At the rev-vdW-DF2 level, the dissociation of adsorbed HCHO into adsorbed HCO and H on CH2CHCHCH2-precovered Mo(110) (1.8 CH2CHCHCH2 per nm²) (1.12 nm² cell) (remark: the layer has a lower arrangement that the search missed) shows a C-H distance in the transition state (breaking bond) of 1.64 Å, a magnitude of the transition state's imaginary frequency (rigid slab) of 918 cm-1, a net Bader charge on the adsorbate in the transition state of -1.20 e and a zero-point correction to the forward barrier of -0.13 eV.

At the rev-vdW-DF2//r2SCAN+rVV10 level, the reaction AsH2* + H* → AsH* + H2(g) (elimination from an adsorbed fragment; the group's H leaves with the other site's H) at two bonded surface atoms (Ge-AsH2 and Ge-H) on otherwise hydrogen-terminated Ge(110) surface (1.36 nm² cell) (remark: not checked against measurements) shows an activation barrier of 1.44 eV and an overall barrier (largest rise from any state to a later one, desorption included) of 1.55 eV.

At the LAK on r2SCAN geometries level, an In atom (bonded to 5 O; 3.93 Å from the defect) at an O vacancy holding one H (charge -1; as H on metal; the missing O was bonded to 3 In and 1 Ga; nearest metals Ga at 1.7 Å, In at 1.9 Å, In at 2.4 Å, In at 2.5 Å and In at 3.6 Å) in a-InGaO (In:Ga = 3:1) (remark: such values missed their lab check, which had only other elements; a learned potential made the glass; it may ionize in a larger cell; metals trap two of the electrons, and in HSE06 such forms are almost never as stable as charge +1) shows a quadrupole coupling C_Q of ¹¹⁵In of 330 MHz.

According to LAK with a full core hole on r2SCAN geometries, the O atom (of those within 4 Å) whose 1s level changes most at an O vacancy (charge 0) in amorphous InGaZnO4 of low density (5.53 g/cm³) (remark: such values missed their lab check; a learned potential made the glass; some sites may ionize in a larger cell; some sites include a lasting rearrangement of the glass) has a shift of the onset of the O K-edge absorption (relative to the same atom without the defect, highest of 32 sites) of 0.61 eV, a scatter (1σ) of the shift of the onset of the O K-edge absorption (over 32 sites) of 0.38 eV, a shift of the onset of the O K-edge absorption (relative to the same atom without the defect, mean over the 5 sites where it's bonded to 2 Ga and 1 Zn) of -0.28 eV, a shift of the onset of the O K-edge absorption (relative to the same atom without the defect, mean over the 5 sites where it's bonded to 2 In and 1 Ga) of -0.18 eV, a shift of the onset of the O K-edge absorption (relative to the same atom without the defect, mean over the 4 sites where it's bonded to 1 In and 2 Ga) of -0.38 eV and a shift of the onset of the O K-edge absorption (relative to the same atom without the defect, mean over the 7 sites where it's bonded to 1 In, 1 Ga and 1 Zn) of -0.36 eV.